Calculations on CdZnTe₂ (cadmium zinc telluride) (R3m, No. 160) with PBE+rVV10L yield a hole effective mass m_h* harmonically averaged over directions of 0.145 m₀. Calculations on PbCaHf₂O₆ (lead calcium hafnium oxide) (P4/mmm, No. 123) with WC yield a hole effective mass m_h* harmonically averaged over directions of 0.514 m₀. With DFT (PBEsol), we obtain for Cd3HgZnS5 (Cm) a hole effective mass m_h* harmonically averaged over directions of 0.254 m₀, a VRH shear modulus G of 19.62 GPa, a Young's modulus E in the Hill approximation of 53.38 GPa, a Poisson's ratio (Hill) of 0.360 and a speed of sound (longitudinal, polycrystalline) of 4.090 km s⁻¹. With vdW-DF2, we obtain for a sheet of MnLa2Se2Te2 a hole effective mass m_h* harmonically averaged over directions of 0.528 m₀ and a largest on-site spin moment of 4.620 Bohr magnetons. With DFT (PBE), we obtain for Mg₂Se₃TeZn₂ (Fmm2, No. 42) (biaxial ε_∥ = -0.75%, (001) plane) a hole effective mass m_h* harmonically averaged over directions of 0.359 m₀, a strain energy per atom of 0.550 meV atom⁻¹ and an average in-plane stress (tensile positive) of -0.419 GPa. Calculations on t-HfO₂ (biaxial ε_∥ = +1.5%, (001) plane) with DFT (PBE) (remark: doubtful) yield a hole effective mass m_h* harmonically averaged over directions of 1.523 m₀. With DFT (PBEsol), we obtain for Ge₃N₈Sn₃ (Imm2, No. 44) a hole effective mass m_h* harmonically averaged over directions of 0.749 m₀, a VRH shear modulus G of 116.0 GPa, a Young's modulus E in the Hill approximation of 290.6 GPa, a Poisson's ratio (Hill) of 0.252 and a hardness (Vickers, empirical estimate) of 17.52 GPa. Calculations on LuSSeTl (R3m, No. 160) with DFT (PBE) yield a hole effective mass m_h* harmonically averaged over directions of 0.302 m₀. With DFT (LDA), we obtain for Mo₂S₃Te (Imm2, No. 44) (uniaxially strained by +1.6% along [100]) a hole effective mass m_h* harmonically averaged over directions of 1.735 m₀. With GFN1-xTB (tight binding), we obtain for SnSi5C6 (C2) (at 10 GPa) a hole effective mass m_h* harmonically averaged over directions of 0.803 m₀. With DFT (LDA), we obtain for CdZn3O4 (Cm) (remark: doubtful: the gap is so narrow that the bands may be inverted) a hole effective mass m_h* harmonically averaged over directions of 0.178 m₀. With DFT (PBE), we obtain for Cd₄SSeTe₂ (P3m1, No. 156) (biaxial ε_∥ = +1.5%, (0001) plane) (remark: doubtful: the gap is so narrow that the bands may be inverted) a hole effective mass m_h* harmonically averaged over directions of 0.133 m₀. Calculations on Mg₃Zn₅O₈ (magnesium zinc oxide) (Pm, No. 6) (uniaxially strained by +1% along [001]) with DFT (LDA) yield a hole effective mass m_h* harmonically averaged over directions of 0.726 m₀, a strain energy per atom of 0.399 meV atom⁻¹ and a uniaxial stress σ (positive in tension) of 1.203 GPa. With SCAN, we obtain for KPbCl₃ (potassium lead chloride) (Pm3̄m, No. 221) a hole effective mass m_h* harmonically averaged over directions of 0.191 m₀. Calculations on a two-dimensional crystal of GeSe (isotropic in-plane strain of +0.8%) with DFT (PBE) yield a hole effective mass m_h* harmonically averaged over directions of 0.141 m₀. With DFT (LDA), we obtain for ottemannite Sn2S3 (Pnma) a hole effective mass m_h* harmonically averaged over directions of 0.779 m₀. With DFT (PBEsol), we obtain for NaLiNb2O6 (R3) a hole effective mass m_h* harmonically averaged over directions of 2.877 m₀. Calculations on TiWO5 (Pm) with DFT (PBEsol) yield a hole effective mass m_h* harmonically averaged over directions of 1.904 m₀. With DFT (PBE), we obtain for SrSnS₂ (strontium tin sulfide) (P2₁/c, No. 14) (lattice fixed to that of BaSnS₂) a hole effective mass m_h* harmonically averaged over directions of 0.276 m₀. Calculations on SnSiO4 (Cmmm) (-2% biaxial strain in the (001) plane) with PBEsol+D3(BJ) yield a hole effective mass m_h* harmonically averaged over directions of 1.313 m₀. With DFT (LDA), we obtain for Al₂O₄Zn spinel (Fd3̄m, No. 227) (remark: doubtful) a hole effective mass m_h* harmonically averaged over directions of 0.907 m₀. Calculations on In4Se3S (P3m1) with vdW-DF-C09 yield a hole effective mass m_h* harmonically averaged over directions of 0.109 m₀. Calculations on HfWO₅ (hafnium tungsten oxide) (I4mm, No. 107) with DFT (LDA) (remark: doubtful) yield a hole effective mass m_h* harmonically averaged over directions of 1.558 m₀. With DFT (PBEsol), we obtain for CaSrZr₂O₆ (calcium strontium zirconium oxide) (P4/mmm, No. 123) (remark: doubtful) a hole effective mass m_h* harmonically averaged over directions of 1.239 m₀.